Task: estimate the GGA-PBE result for Bi2Mn2O3Se2 (I4/mmm) (uniaxially strained by +1% along [100]) (remark: not the ground state).
Answer: lattice constant c 19.33 Å, density 7.740 g/cm³, mean distance to the nearest neighbour 2.329 Å, shortest distance from Bi to its first shell of neighbours 2.360 Å, longest distance from Bi to its first shell of neighbours 2.373 Å and mean transverse strain -0.374 %

Task: estimate the GGA-PBE result for ordered W0.5Mo0.5O3 (P4mm) (at p = 4.5 GPa) (remark: doubtful).
Answer: lattice constant c 3.964 Å and shortest distance from W to its first shell of neighbours 1.768 Å